Crystal & Symmetry & System & Method & Remark & Highest phonon wavenumber at q = 0 (without LO–TO splitting) [cm^-1] \\
\hline
Y2InN3 & P-3m1 & at 5 GPa & PBEsol & without LO-TO splitting & 578 \\
Sn2GeSiO8 & #10 & - & MACE-MPA-0 (machine-learned potential) & without LO-TO splitting & 797 \\